When zinc-blende MgSe [F-43m] (type: rock salt) is calculated with the RPA on a second structure type (on r2SCAN's orbitals), the relative energy of the rocksalt phase in the random-phase approximation is -11 meV per atom. We ran the RPA on a second structure type (on r2SCAN's orbitals) on zinc-blende MnSe [F-43m] (type: rock salt) and found that its relative energy of the rocksalt phase in the random-phase approximation is -24 meV per atom and its abs(E_RPA − E_RPA(rock salt)) is 24 meV per atom.